Simulation summary

According to HSE06, Nb₂B₃ (space group C2/c) has a DOS within ~0.4 eV of EF of 0.238 states/eV per atom.